Calculated properties

According to DFT-r2SCAN, UMn2P2 (uranium manganese phosphide) (space group Pnma, No. 62) has a largest atomic moment of 3.21 μB, a magnetisation of 0.00 T and a size of the spin polarisation at Fermi level of 0.0 %.
According to r2SCAN+rVV10, Li2SnTe2 (lithium tin telluride) (space group P-3m1, No. 164) has a formation energy of -0.8 eV/atom.
At the DFT-PBE level, TlAgSe (thallium silver selenide) (space group P-62m, No. 189) shows a formation energy of -0.2 eV/atom. In experiments on TlAgSe (phase not stated), the formation enthalpy is -75.8 kJ/mol (298 K, EMF).
According to DFT-r2SCAN, the Mn-Rh-Sn compound MnRhSn4 (space group I422, No. 97) has a density of 8.68 g/cm³, a cohesive energy of 3.78 eV/atom and a states at Fermi level of 0.329 per eV per atom.
At the r2SCAN+D4 level, (POCl3)(Cl2) (space group P-1, No. 2) shows a volume of 26 Å³/atom.
At the HSEsol level, defect chalcopyrite zinc selenogallate (space group I-4, No. 82) shows a net magnetic moment of 0.0 μB/atom.
At the DFT-PBE level, Si7Sb (space group I-42m, No. 121) shows a calculated band gap of 0.0 eV.
At the r2SCAN+U+V (U and V by linear response) level, nickel(III) fluoride (NiF3) (space group R-3, No. 148) (element: Ni) shows a largest moment of an atom by r2SCAN+U+V of 1.76 μB.
At the DFT-HSE06 level, Hf2GeO6 (space group C2/c, No. 15) shows a calculated least direct gap of 5.73 eV, a calculated band gap with spin-orbit coupling of 5.60 eV, a density of 8.95 g/cm³ and an energy above competing phases of 36 meV/atom.
At the DFT-r2SCAN level, CsEuNb2O7 (cesium europium niobium oxide) (space group Pmm2, No. 25) shows a formation energy of -2.9 eV/atom.
At the DFT-r2SCAN level, KRhO3 (potassium rhodium oxide) (space group Pm-3m, No. 221) shows a volume of 12 Å³/atom.
According to DFT-r2SCAN, TlCu3Se2 (thallium copper selenide) (space group P-3m1, No. 164) has an energy above competing phases of 64 meV/atom.
According to DFT-r2SCAN, calcium carbonate (CaCO3) (space group P21/c, No. 14) has a calculated band gap of 5.7 eV.
According to DFT-r2SCAN, the Ti-W-Al compound Ti2WAl (space group Cmcm, No. 63) has a net magnetic moment of 0.0 μB/atom.
According to DFT-r2SCAN, MnFeSiN3 (space group Cc, No. 9) has a net magnetic moment of 0.0 μB/atom.
According to DFT-PBE, the Mg-Ag-In compound MgAg2In (space group Fm-3m, No. 225) has a net magnetic moment of 0.0 μB/atom.
At the r2SCAN+U level, Cs4KCo2F12 (space group P4/mmm) shows a density of 4.22 g/cm³.
According to r2SCAN+rVV10, NaMg2PBr2 (space group P-3m1, No. 164) has a density of 2.89 g/cm³, an energy above competing phases of 37 meV/atom and a cohesive energy of 3.21 eV/atom.
At the HSEsol level, TlGaF4 (thallium gallium fluoride) (space group P4/mbm, No. 127) shows a net magnetic moment of 0.0 μB/atom.
According to DFT-HSE06, 12R-Cs2NaAlF6 has a calculated band gap of 9.2 eV.
According to r2SCAN+U, triiron tetraoxide (Fe3O4) (space group Imma, No. 74) has a formation energy of -1.6 eV/atom. Experiment gives Fe3O4 (cubic, Fd-3m) a formation enthalpy of -1117 kJ/mol (293 K).
According to r2SCAN+rVV10, Cs2Rh3Nb3Te12 (cesium rhodium niobium telluride) (space group P1, No. 1) has a density of 5.69 g/cm³, an energy above competing phases of 27 meV/atom and a cohesive energy of 4.11 eV/atom.
According to DFT-r2SCAN, the Re-Ni-Ir compound Re2Ni3Ir4 (space group P4/mmm, No. 123) has a shear modulus of 164 GPa and a Young's modulus of 422 GPa.
At the DFT-r2SCAN level, elpasolite Rb2NaCoF6 (bands: r2scan) shows a width W of the frontier d bands of 2.77 eV, a strongest hopping in the frontier d bands of 0.027 eV and a spread of the frontier d orbitals' levels of 2.59 eV.